compound  symmetry  case  theory  remark  result
CoSi  P213  free-standing 0.81 nm diameter [110] nanowire, 30 atoms per repeat, as Co15Si15  PBEsol on rescaled r²SCAN geometries  -  largest atomic magnetic moment 1.24 μB; lowest atomic magnetic moment (negative if opposed to the largest) -0.15 μB; net sum of the atomic magnetic moments (per 30-atom cell) 5.29 μB
reaction 2 Co(CH2CHCH2)(CO)3(g) + 1/2 Si2Cl6(g) + 5/2 H2(g) → Co2Si(s) + 3/2 CH3CHCH2(g) + 3/4 C2H4(g) + 6 CO(g) + 3 HCl(g)  -  -  ωB97M(2) with measured sublimation enthalpies and rev-vdW-DF2's formation energy of the solid  the same calculation in ωB97M-V missed its lab check  reaction enthalpy at 298 K 7.72 eV
V_O defect in amorphous InGaZnO$_4$ generated with a cooling rate of 270 K/ps  -  mean over 6 sites with 1 In + 1 Ga + 2 Zn around the O site  HSE06  a learned potential made the glass; not checked against measurements; the RPA puts such levels lower in energy; some of its traps are shallow in r2SCAN, and may ionise in a larger cell  transition level below conduction band (+2/0) -0.11 eV; transition level below conduction band (+2/0, with both charges kept at one site) -0.01 eV
cyclo[C(CH)CHCHCHCH](ads) + O(ads) → cyclo[C(C)CHCHCHCH](ads) + OH(ads) on Rh(211)  -  -  RPBE//rev-vdW-DF2  not checked against measurements  reaction energy (each species adsorbed separately) -0.54 eV